Calculated properties

1. Na3VSSe3 in R3m: r2SCAN GH 3.16 GPa, Young's modulus E in the Hill approximation 8.44 GPa, C11 12.00 GPa, C12 4.96 GPa, C13 8.00 GPa
2. RbLi2YCl6 in R-3, same cell size and shape as RbLi2BiCl6: SevenNet-l3i5 (machine-learned potential) GH 6.23 GPa, Young's modulus E in the Hill approximation 15.98 GPa, C11 27.46 GPa, C12 10.01 GPa, C13 5.84 GPa, C33 16.24 GPa
3. SnSi5 in P2/c: PBEsol GH 51.96 GPa, Young's modulus E in the Hill approximation 128.4 GPa, isotropic Poisson ratio (VRH) 0.236, empirically predicted hardness HV 7.846 GPa, aggregate compressional wave velocity VP 6.801 km/s, polycrystalline shear wave velocity 3.998 km/s
4. SbP3Se6 in P21/m: PET-OMat-S+D3(BJ) (machine-learned potential) GH 10.70 GPa, Young's modulus E in the Hill approximation 28.39 GPa, isotropic Poisson ratio (VRH) 0.327
5. In4Ta2O11 in P-1: SevenNet-0 (machine-learned potential) GH 46.63 GPa, Young's modulus E in the Hill approximation 120.8 GPa, isotropic Poisson ratio (VRH) 0.295, aggregate compressional wave velocity VP 4.655 km/s, polycrystalline shear wave velocity 2.508 km/s, elastic Debye temperature θD 353.2 K
6. CsBrF6 (cesium hexafluorobromate(V)) in R-3m: r2SCAN GH 5.63 GPa, Young's modulus E in the Hill approximation 15.23 GPa, C11 34.66 GPa, C12 13.42 GPa, C13 5.78 GPa
7. Li2CaMgF6 in R3: PBEsol GH 33.00 GPa, Young's modulus E in the Hill approximation 82.79 GPa, C11 110.5 GPa, C12 42.88 GPa, C13 31.67 GPa
8. SnAu2SbBi2 in Cm: PET-OMAD-S (machine-learned potential) (remark: doubtful) GH 9.19 GPa, Young's modulus E in the Hill approximation 26.32 GPa, isotropic Poisson ratio (VRH) 0.432, aggregate compressional wave velocity VP 2.659 km/s, polycrystalline shear wave velocity 0.923 km/s, elastic Debye temperature θD 104.1 K
9. Sr3Bi2 (tristrontium dibismuthide) in R-3: PET-MAD-S 1.6 (machine-learned potential) GH 17.41 GPa, Young's modulus E in the Hill approximation 42.60 GPa, C11 54.86 GPa, C12 19.30 GPa, C13 12.15 GPa, C33 38.96 GPa
10. Ag10Au2In3Ga in Pmmm: MACE-MPA-0 (machine-learned potential) GH 18.05 GPa, Young's modulus E in the Hill approximation 50.23 GPa, isotropic Poisson ratio (VRH) 0.392, aggregate compressional wave velocity VP 3.104 km/s, polycrystalline shear wave velocity 1.311 km/s, elastic Debye temperature θD 166.4 K
11. CoPt3 in P4/nmm: PET-OMat-S (machine-learned potential) GH 65.02 GPa, Young's modulus E in the Hill approximation 177.7 GPa, C11 363.2 GPa, C12 127.2 GPa, C13 186.6 GPa, C33 268.8 GPa
12. Al2B3N3P2 in I-4m2: PET-OMat-S (machine-learned potential) GH 90.60 GPa, Young's modulus E in the Hill approximation 232.7 GPa, C11 305.4 GPa, C12 66.88 GPa, C13 129.3 GPa, C33 386.9 GPa
13. YRu3Ni2 in P6/mmm: PET-OMat-S (machine-learned potential) GH 70.79 GPa, Young's modulus E in the Hill approximation 188.3 GPa, C11 273.8 GPa, C12 162.1 GPa, C13 116.5 GPa, C33 320.1 GPa
14. KSrBi in P4/nmm: PBEsol GH 5.99 GPa, Young's modulus E in the Hill approximation 15.85 GPa, C11 27.46 GPa, C12 2.77 GPa, C13 12.12 GPa
15. CrIrPd6 in P4/mmm: PET-OMat-S (machine-learned potential) GH 66.14 GPa, Young's modulus E in the Hill approximation 166.6 GPa, C11 214.9 GPa, C12 52.52 GPa, C13 75.32 GPa, C33 202.4 GPa
16. Au3Ge in Pmmn: PET-OMat-S (machine-learned potential) GH 14.21 GPa, Young's modulus E in the Hill approximation 40.85 GPa, isotropic Poisson ratio (VRH) 0.438, aggregate compressional wave velocity VP 2.910 km/s, polycrystalline shear wave velocity 0.967 km/s, elastic Debye temperature θD 124.7 K
17. CaAg6Si2 in P4/mmm: PET-OMAD-S (machine-learned potential) GH 30.55 GPa, Young's modulus E in the Hill approximation 82.67 GPa, C11 127.2 GPa, C12 59.75 GPa, C13 88.03 GPa, C33 125.5 GPa
18. Y5As4Te in Immm: PET-OMat-S (machine-learned potential) GH 46.67 GPa, Young's modulus E in the Hill approximation 115.0 GPa, isotropic Poisson ratio (VRH) 0.232, aggregate compressional wave velocity VP 4.867 km/s, polycrystalline shear wave velocity 2.876 km/s, elastic Debye temperature θD 321.6 K
19. Nb4Co3PtSi8 in I-42m: PET-OMat-S (machine-learned potential) GH 99.88 GPa, Young's modulus E in the Hill approximation 249.0 GPa, C11 330.6 GPa, C12 80.43 GPa, C13 98.97 GPa, C33 259.9 GPa
20. Ta5Pd in P4/mmm: PET-OMAD-S (machine-learned potential) GH 45.25 GPa, Young's modulus E in the Hill approximation 125.8 GPa, C11 228.5 GPa, C12 185.2 GPa, C13 166.2 GPa, C33 226.2 GPa
21. MnCo2PdNi4 in P-4m2: SevenNet-l3i5 (machine-learned potential) GH 78.88 GPa, Young's modulus E in the Hill approximation 208.4 GPa, C11 266.8 GPa, C12 168.0 GPa, C13 160.2 GPa, C33 241.3 GPa
22. KIrSe2 in P-3m1, same cell size and shape as KIrS2: r2SCAN GH 45.32 GPa, Young's modulus E in the Hill approximation 120.1 GPa, C11 182.6 GPa, C12 101.8 GPa, C13 80.90 GPa
23. AgPbSeF in P4/nmm: PET-MAD-S 1.6 (machine-learned potential) GH 20.53 GPa, Young's modulus E in the Hill approximation 55.22 GPa, C11 94.20 GPa, C12 47.86 GPa, C13 46.98 GPa, C33 69.39 GPa
24. rock-salt caesium hydride: WC GH 8.29 GPa, Young's modulus E in the Hill approximation 19.71 GPa, C11 26.84 GPa, C12 2.40 GPa, C44 6.36 GPa